HISS gives Ni_Al⁰ (8-fold site) in Ru₂NiCuAl₂ [P4mm, no. 99] (supercell of 24 atoms) a DOS near EF (about ±0.4 eV) of 0.449 states/eV per atom.
DFT-PBEsol predicts that a (100)-oriented film of Sc₂Ni₂In (film thickness ~7 Å, plane indexed on the ordered lattice, Fe replacing the outermost Ni atoms) has a mean distance to the closest neighbouring atom of 2.538 angstrom, a thickness excluding van der Waals radii of 5.801 angstrom and a distance from a substituent to the closest unsubstituted atom of the slab of 2.392 angstrom.
DFT-PBEsol gives Mn_Co in ScCoAl₅ [P4/mmm, no. 123] (1 out of 4) a DOS near EF (about ±0.4 eV) of 0.398 states/eV per atom.
DFT-PBEsol gives ordered Rb₀.₄Na₀.₆Br [C2/m, no. 12] a CBM effective mass of 0.34 m₀.
WC gives the (100) surface of CaRh₂Al₂ [P4/mbm, no. 127] (thickness t = 7.4 Å) (remark: doubtful: it includes the strain energy of another functional's geometry) a surface energy per unit area of 2.07 J/m2.
DFT (r2SCAN) gives the (110) surface of NbCo₂Al₃ [P4/mmm, no. 123] (thickness t = 8.0 Å) a DOS near EF (about ±0.2 eV) of 0.791 states/eV per atom.
PET-OMat-S (machine-learned potential) gives the (100) surface of Co₄Ni₈Cu [C2/m, no. 12] (thickness t = 3.9 Å) a surface energy per unit area of 2.55 J/m2.
DFT (LDA) gives Ni_Cd in rock-salt CdO (1 out of 16) a DOS near EF (about ±0.4 eV) of 0.219 states/eV per atom, a spin polarization around the Fermi energy of -34.89 %, a M_tot per cell of 2.19 μ_B and a maximum atom-resolved spin moment of 1.536 μ_B.